Relaxed structures from a DFT study of these cases:
- MoCl5 adsorbed on a full inhibitor layer of hexanethiol (bound by HexSH → C6H13S* + ½ H2; 5.9 per nm²) on bare Mo(110)
- the reaction [C6H13S]* + MoCl5 → Cl* + [C6H13S]MoCl4* at a full inhibitor layer of hexanethiol (bound by HexSH → C6H13S* + ½ H2; 5.9 per nm²) on bare Mo(110)
- the reaction MoCl5 → MoCl4* + Cl* at a full inhibitor layer of hexanethiol (bound by HexSH → C6H13S* + ½ H2; 5.9 per nm²) on bare Mo(110)
- MoCl5 adsorbed on a full inhibitor layer of hexanethiol (bound by HexSH → C6H13S* + ½ H2; 5.9 per nm²), less one molecule per cell, on bare Mo(110)
- the reaction MoCl5 → MoCl5* (between the inhibitors) at a full inhibitor layer of hexanethiol (bound by HexSH → C6H13S* + ½ H2; 5.9 per nm²), less one molecule per cell, on bare Mo(110)
- the reaction [C6H13S]* + MoCl5 → Cl* + [C6H13S]MoCl4* at a full inhibitor layer of hexanethiol (bound by HexSH → C6H13S* + ½ H2; 5.9 per nm²), less one molecule per cell, on bare Mo(110)

They can include metastable forms and reference structures, such as a clean host or a free molecule. Learned potentials proposed many of the starting structures, and made any amorphous part.

A slab (C48Cl5H104Mo89S8), relaxed in r2SCAN+rVV10 with the first 44 atoms held:
254
Lattice="12.9631 0 0 -6.1003 11.8623 0 0 0 32.5" pbc="T T F"
Mo 6.482 0 6
Mo 9.15 0.539 6
Mo 11.819 1.078 6
Mo 1.525 1.618 6
Mo 4.194 2.157 6
Mo 6.863 2.696 6
Mo 9.532 3.235 6
Mo -0.762 3.774 6
Mo 1.906 4.314 6
Mo 4.575 4.853 6
Mo 7.244 5.392 6
Mo -3.05 5.931 6
Mo -0.381 6.47 6
Mo 2.288 7.01 6
Mo 4.957 7.549 6
Mo 7.625 8.088 6
Mo -2.669 8.627 6
Mo 0 9.166 6
Mo 2.669 9.706 6
Mo 5.338 10.245 6
Mo -4.957 10.784 6
Mo -2.288 11.323 6
Mo 0 0 8.223
Mo 2.669 0.539 8.223
Mo 5.338 1.078 8.223
Mo 8.007 1.618 8.223
Mo 10.676 2.157 8.223
Mo 0.381 2.696 8.223
Mo 3.05 3.235 8.223
Mo 5.719 3.774 8.223
Mo 8.388 4.314 8.223
Mo -1.906 4.853 8.223
Mo 0.763 5.392 8.223
Mo 3.431 5.931 8.223
Mo 6.1 6.47 8.223
Mo 8.769 7.01 8.223
Mo -1.525 7.549 8.223
Mo 1.144 8.088 8.223
Mo 3.813 8.627 8.223
Mo 6.482 9.166 8.223
Mo -3.813 9.706 8.223
Mo -1.144 10.245 8.223
Mo 1.525 10.784 8.223
Mo 4.194 11.323 8.223
Mo 9.174 0.529 10.414
Mo 11.805 1.105 10.424
Mo 1.57 1.606 10.406
Mo 4.196 2.136 10.439
Mo 6.844 2.697 10.415
Mo 4.537 4.853 10.417
Mo 7.253 5.37 10.421
Mo 4.982 7.562 10.428
Mo 5.361 10.212 10.425
Mo -4.972 10.779 10.43
Mo -2.301 11.324 10.446
Mo 6.491 0.011 10.486
Mo 9.525 3.225 10.547
Mo -0.744 3.794 10.465
Mo 1.916 4.323 10.477
Mo 9.895 5.93 10.469
Mo -0.378 6.459 10.477
Mo 2.263 6.996 10.465
Mo 7.643 8.11 10.491
Mo -2.654 8.635 10.455
Mo 0.002 9.16 10.474
Mo 2.665 9.694 10.457
Mo 2.632 0.576 12.548
Mo 0.393 2.67 12.483
Mo 5.63 3.812 12.517
Mo 3.474 5.983 12.54
Mo 4.227 11.379 12.51
Mo -6.087 11.846 12.537
Mo 6.074 6.465 12.559
Mo 8.723 6.981 12.605
Mo -1.53 7.673 12.643
Mo -1.172 10.348 12.617
Mo 1.525 10.695 12.635
Mo 5.427 1.083 12.657
Mo 8.12 1.475 12.699
Mo 3.035 3.222 12.741
Mo 8.245 4.209 12.708
Mo -2.047 4.974 12.706
Mo 1.142 8.04 12.674
Mo 3.822 8.661 12.658
Mo 10.811 2.198 12.77
Mo 6.457 9.152 12.755
Mo -3.795 9.665 12.802
Mo 0.638 5.359 12.943
S 6.797 2.707 14.281
S 9.675 0.74 14.446
S -0.689 3.619 14.376
S 2.617 4.88 14.444
S -5.323 10.637 14.431
S 9.266 5.423 14.451
S 5.356 7.733 14.457
S -2.402 8.796 14.664
Mo -0.088 9.215 14.682
Cl 2.398 9.251 14.703
Cl 2.753 1.661 14.79
Cl -0.777 11.596 14.852
Cl 0.209 6.828 15.091
H 1.019 3.172 15.932
H 9.478 3.633 16
H 9.07 7.493 15.993
H 7.116 7.663 16.036
H 6.969 1.154 16.058
H -0.331 2.054 16.104
C 6.819 2.233 16.079
H 4.752 2.747 16.062
C -0.063 3.111 16.053
H 4.314 5.06 16.072
H -2.206 6.983 16.104
H -3.616 10.706 16.057
H 4.368 11.124 16.098
C 9.698 0.034 16.169
C 9.395 4.711 16.16
C 3.235 4.942 16.19
C 6.035 7.598 16.176
C -2.879 7.836 16.181
C -4.696 10.617 16.182
H 2.632 11.399 16.29
H 7.71 2.706 16.478
H -2.61 5.073 16.522
H 5.8 6.571 16.468
H -4.925 9.605 16.514
H 3.042 3.946 16.6
H 2.805 7.011 16.604
H 7.317 4.843 16.747
C 5.542 2.626 16.803
H 1.243 0.775 16.892
C 2.622 6.026 17.048
H 5.803 9.594 16.96
H 10.893 1.547 17.136
H -0.402 4.966 17.097
C 8.306 5.084 17.148
H 1.538 5.913 17.07
C 5.545 8.567 17.234
Cl 0.408 9.59 17.157
C -5.177 11.639 17.196
H 4.773 0.684 17.308
C 9.97 0.986 17.31
H 5.678 3.599 17.288
C -0.531 3.89 17.258
H 8.315 6.164 17.313
H 4.453 8.526 17.316
H 6.693 11.649 17.277
H 9.165 1.718 17.387
H -1.593 3.714 17.433
C -2.717 8.515 17.529
H -2.069 9.39 17.453
C 5.076 1.597 17.832
H -3.688 8.859 17.88
H 4.174 1.988 18.323
H 1.305 3.497 18.331
H -1.112 7.326 18.326
H 6.979 0.77 18.398
H 8.261 3.328 18.418
H -3.453 11.191 18.4
C 0.222 3.443 18.504
C 8.545 4.383 18.489
C 3.129 5.989 18.486
H 4.222 6.075 18.513
H 7.287 8.221 18.455
C -4.539 11.256 18.538
C 10.076 0.218 18.627
H -2.714 6.642 18.609
C -2.145 7.581 18.589
C 6.195 8.176 18.563
H 4.882 11.466 18.612
H -0.002 2.386 18.681
H 9.621 4.386 18.703
H 3.136 11.378 18.707
H 5.975 7.119 18.753
H -4.864 10.243 18.793
C 6.109 1.23 18.885
H 2.893 5.013 18.933
H 2.818 8.074 18.943
H 1.41 7.088 19.17
C 2.497 7.096 19.323
H 6.47 2.136 19.393
H -1.011 11.281 19.372
H 6.743 4.998 19.516
H 1.757 1.263 19.604
H 0.186 5.289 19.608
C 1.285 0.283 19.739
H 10.844 1.924 19.704
C -0.144 4.253 19.741
C 7.829 5.013 19.677
H 6.105 10.016 19.696
H 0.207 0.469 19.837
C 10.092 1.134 19.844
H -1.238 4.296 19.837
H 8.114 6.071 19.751
C 5.783 8.974 19.792
C 5.556 0.251 19.911
H 9.126 1.646 19.917
H 4.69 9 19.873
C -2.196 8.227 19.967
H -1.527 9.097 19.978
H -3.207 8.62 20.142
H 1.267 11.004 20.275
H 4.762 0.743 20.486
C 2.799 6.985 20.81
C 0.524 11.567 20.846
H 7.796 3.276 20.946
H 1.537 3.624 20.924
H -0.815 6.909 20.943
H -3.226 11.28 20.895
C 0.444 3.67 21.017
C 8.164 4.308 20.987
H 3.884 6.978 20.966
H 7.471 8.371 20.982
C -4.293 11.495 21.018
C 10.374 0.397 21.146
H 0.112 2.631 21.109
H 9.255 4.231 21.079
H -2.484 6.403 21.063
C -1.83 7.284 21.102
H 6.09 7.314 21.112
C 6.376 8.37 21.061
H -4.779 10.52 21.136
H 5.264 11.796 21.088
H 2.436 6.018 21.176
H 2.56 9.084 21.299
H 3.562 11.433 21.255
H 7.144 0.512 21.373
H 1.085 8.143 21.462
C 2.168 8.114 21.614
H 0.105 10.894 21.597
H 2.107 1.423 22.208
C 7.597 5.006 22.214
H 6.508 5.077 22.161
C 1.591 0.463 22.274
H 11.005 2.137 22.278
C 0.064 4.434 22.277
H 0.452 5.456 22.259
H 7.99 6.023 22.301
C 5.947 9.073 22.34
H 0.529 0.672 22.434
C 10.303 1.303 22.367
H -1.023 4.502 22.379
H 4.859 9.072 22.439
H 6.276 10.115 22.353
H 9.303 1.729 22.481
C -1.933 7.94 22.471
H -1.268 8.806 22.54
H 2.355 8.008 22.685
H -2.951 8.294 22.658
H 7.852 4.471 23.131
H 0.454 3.945 23.172
H 6.364 8.583 23.222
H -4.138 11.806 23.16
H 10.542 0.762 23.285
H -1.665 7.249 23.273

A slab (C42ClH91Mo88S7), relaxed in r2SCAN+rVV10 with the first 44 atoms held:
229
Lattice="12.9631 0 0 -6.1003 11.8623 0 0 0 32.5" pbc="T T F"
Mo 6.482 0 6
Mo 9.15 0.539 6
Mo 11.819 1.078 6
Mo 1.525 1.618 6
Mo 4.194 2.157 6
Mo 6.863 2.696 6
Mo 9.532 3.235 6
Mo -0.762 3.774 6
Mo 1.906 4.314 6
Mo 4.575 4.853 6
Mo 7.244 5.392 6
Mo -3.05 5.931 6
Mo -0.381 6.47 6
Mo 2.288 7.01 6
Mo 4.957 7.549 6
Mo 7.625 8.088 6
Mo -2.669 8.627 6
Mo 0 9.166 6
Mo 2.669 9.706 6
Mo 5.338 10.245 6
Mo -4.957 10.784 6
Mo -2.288 11.323 6
Mo 0 0 8.223
Mo 2.669 0.539 8.223
Mo 5.338 1.078 8.223
Mo 8.007 1.618 8.223
Mo 10.676 2.157 8.223
Mo 0.381 2.696 8.223
Mo 3.05 3.235 8.223
Mo 5.719 3.774 8.223
Mo 8.388 4.314 8.223
Mo -1.906 4.853 8.223
Mo 0.763 5.392 8.223
Mo 3.431 5.931 8.223
Mo 6.1 6.47 8.223
Mo 8.769 7.01 8.223
Mo -1.525 7.549 8.223
Mo 1.144 8.088 8.223
Mo 3.813 8.627 8.223
Mo 6.482 9.166 8.223
Mo -3.813 9.706 8.223
Mo -1.144 10.245 8.223
Mo 1.525 10.784 8.223
Mo 4.194 11.323 8.223
Mo 9.171 0.537 10.436
Mo 1.551 1.616 10.446
Mo 6.864 2.708 10.442
Mo -0.74 3.753 10.45
Mo 4.543 4.885 10.422
Mo 7.271 5.371 10.423
Mo -0.411 6.475 10.411
Mo 4.954 7.556 10.446
Mo -2.648 8.617 10.427
Mo -0.002 9.155 10.444
Mo 2.656 9.725 10.429
Mo 5.363 10.231 10.439
Mo 6.48 0.016 10.506
Mo 11.842 1.088 10.465
Mo 4.207 2.139 10.453
Mo 9.521 3.227 10.502
Mo 1.911 4.311 10.461
Mo 9.902 5.911 10.465
Mo 2.269 7.013 10.459
Mo 7.623 8.102 10.457
Mo -4.963 10.782 10.47
Mo -2.277 11.318 10.481
Mo 5.692 3.814 12.529
Mo 6.104 6.463 12.537
Mo 2.708 0.556 12.628
Mo 3.014 3.249 12.599
Mo -1.896 4.883 12.596
Mo 0.741 5.44 12.581
Mo 8.77 7.019 12.594
Mo -1.515 7.614 12.592
Mo 1.111 8.086 12.587
Mo 3.754 8.651 12.557
Mo -3.846 9.679 12.599
Mo 1.478 10.702 12.616
Mo 4.206 11.353 12.562
Mo -6.073 11.852 12.594
Mo 5.353 1.132 12.665
Mo 8.096 1.578 12.731
Mo 10.746 2.138 12.678
Mo 0.358 2.702 12.701
Mo -1.196 10.249 12.679
Mo 8.369 4.297 12.755
Mo 3.456 5.994 12.75
Mo 6.443 9.12 12.769
S 4.935 7.502 14.347
S 6.838 2.851 14.358
S 2.144 4.695 14.38
S 9.666 5.599 14.431
S 2.743 11.712 14.406
S -5.182 10.256 14.502
S -0.974 2.725 14.749
Cl -1.767 11.821 14.675
H 4.404 3.11 15.634
H 0.332 6.519 15.607
H 1.917 7.222 15.812
H 0.391 1.119 15.94
H -3.813 8.861 15.866
H 11.654 0.617 15.961
H 9.731 3.834 16.009
H 6.273 1.36 16.115
C -0.634 1.469 16.085
C 6.378 2.446 16.116
C 5.074 6.999 16.129
H 7.437 8.485 16.115
C 8.167 9.295 16.064
H 3.893 10.609 16.132
C 2.888 11.036 16.126
C 9.783 4.916 16.153
C 1.828 5.11 16.167
H 4.401 6.145 16.216
H 6.1 6.632 16.212
H 2.162 10.223 16.184
C 1.221 6.494 16.252
C 5.076 3.124 16.5
H 1.138 4.335 16.509
H -2.165 5.159 16.478
H 7.227 2.733 16.738
H 5.271 4.178 16.731
H 2.772 5.012 16.709
H 7.742 5.2 16.769
H 9.41 1.085 17.004
H -0.719 8.278 17.022
H 5.385 8.948 16.983
C 8.752 5.404 17.145
H 3.73 8.366 17.114
H 0.857 9.014 17.136
C 8.813 0.192 17.228
C 4.778 8.054 17.172
H -4.096 10.995 17.156
H 7.771 0.514 17.279
H 8.833 6.489 17.278
C -4.793 10.16 17.302
H 4.114 1.422 17.393
C -0.799 2.182 17.421
H -0.299 3.156 17.352
H 7.181 10.608 17.452
H 11.107 2.416 17.592
C 0.185 8.311 17.644
C 4.384 2.446 17.682
C 0.841 6.934 17.661
H 3.438 2.967 17.876
H 0.16 6.2 18.112
H 8.772 3.617 18.348
H 1.734 6.961 18.301
H -1.551 10.368 18.294
H 0.794 1.119 18.406
H -3.412 8.895 18.366
C 8.97 4.69 18.48
H 6.123 7.095 18.532
C -4.387 9.37 18.544
H 4.163 11.112 18.502
C -0.229 1.445 18.628
C 5.102 7.495 18.556
H 0.082 10.968 18.556
C 3.131 11.477 18.574
H 7.866 8.55 18.708
H 12.158 0.532 18.827
H 6.087 1.772 18.821
H 10.032 4.763 18.754
H 4.45 6.636 18.764
H 2.515 10.596 18.799
C 5.204 2.409 18.965
C -0.16 8.863 19.019
C -0.682 10.294 18.955
H 5.588 3.414 19.189
H 7.068 5.205 19.354
H 9.731 1.502 19.473
H -0.906 8.214 19.494
H 5.613 9.38 19.452
C 8.129 5.218 19.632
H -3.645 11.088 19.594
C 9.13 0.615 19.715
H 0.385 3.224 19.661
C 5.004 8.499 19.696
H 0.728 8.826 19.662
H 8.094 0.967 19.807
H 8.386 6.27 19.816
H 3.974 8.86 19.798
C -4.306 10.235 19.794
H 3.94 0.941 19.888
C -0.211 2.326 19.874
H -0.975 10.665 19.94
H -5.292 10.666 20.006
H -1.227 2.684 20.087
C 4.406 1.896 20.157
H 3.58 2.589 20.358
H 8.021 3.372 20.716
H -2.834 9.03 20.789
H 1.345 1.233 20.87
C 8.324 4.408 20.907
H 6.492 7.504 20.868
H 4.517 11.516 20.92
C 9.598 0.039 21.044
C 5.486 7.91 21.016
C -3.8 9.491 21.023
C 0.353 1.633 21.107
H 9.393 4.369 21.147
H 6.029 0.967 21.252
H 4.856 7.053 21.282
H 8.48 8.666 21.256
H 2.879 11.032 21.296
H -0.272 0.766 21.353
C 5.251 1.718 21.411
H 5.747 2.653 21.686
H 6.481 5.011 21.878
H 6.146 9.765 21.918
H 10.187 1.915 21.95
H -2.946 11.208 22.028
H 1.103 3.407 22.101
C 7.551 4.959 22.096
C 9.564 1.047 22.183
C 5.506 8.912 22.16
C -3.654 10.401 22.235
H 4.649 1.399 22.264
C 0.448 2.557 22.313
H 7.882 5.971 22.346
H 8.548 1.41 22.358
H 4.506 9.3 22.365
H -4.609 10.864 22.496
H -0.532 2.957 22.582
H 7.682 4.336 22.984
H 9.931 0.613 23.115
H 5.886 8.463 23.08
H -3.295 9.858 23.111
H 0.847 2.039 23.187

A molecule (C6Cl4H13MoS, net moment 1 μB), relaxed in r2SCAN+rVV10:
25
C6Cl4H13MoS
C 1.163 -1.595 1.942
C -0.023 -0.772 2.43
C -1.345 -1.136 1.754
C -1.334 -1.037 0.228
C -0.953 0.349 -0.281
C -1.03 0.409 -1.799
S -0.51 2.027 -2.462
H 2.061 -1.371 2.519
H 1.392 -1.395 0.894
H 0.963 -2.666 2.039
H 0.188 0.293 2.289
H -0.142 -0.909 3.509
H -1.615 -2.16 2.031
H -2.138 -0.491 2.147
H -2.325 -1.306 -0.152
H -0.637 -1.77 -0.189
H 0.065 0.594 0.029
H -1.612 1.108 0.153
H -0.426 -0.368 -2.264
H -2.062 0.31 -2.147
Mo 1.707 2.32 -2.518
Cl 2.557 3.075 -0.573
Cl 2.652 1.875 -4.518
Cl 1.251 4.483 -3.2
Cl 2.152 0.134 -1.858
